formula  symmetry  system  functional  remark  ⁶⁹Ga principal hyperfine coupling constant (smallest in magnitude) [MHz]  intermediate-magnitude principal value of the ⁶⁹Ga hyperfine tensor [MHz]  principal value of A(⁶⁹Ga) with the greatest magnitude [MHz]
β-Ga2O3  C2/m  interstitial O, charge -1, spin 1/2, about Ci symmetry, nucleus: Ga with 6 O at 1.87 to 2.11 Å, 3.43 Å from the atom with the most spin, mean of 2 alike  HSE06  this charge is never the stable one; the isotropic part lacks core polarization  -16.5  -18.9  -19.3
wurtzite GaN  P63mc  Ga on N's site, charge +2, spin 1, about C3v symmetry, nucleus: Ga with 4 Ga at 2.37 to 2.59 Å, part of the defect and with the most spin  HSE06  the isotropic part lacks core polarization  -128  -128  -360
InGaZnO4  P2/m  Hf on In's site next to interstitial O, Ga and Zn ordered in rows, charge +2, spin 1/2, on the In site with 6 O at a mean 2.19 Å, about Cs symmetry, nucleus: Ga with 5 O at 1.86 to 2.22 Å, 2.22 Å from the atom with the most spin  HSE06  the isotropic part lacks core polarization  0.44  0.81  2.08